## ζ-Cu10Sn3 (space group P6_3/m), As replacing Sn, 1 in 6
PBEsol results
N(E) within ~0.4 eV of EF: 0.248 states/eV per atom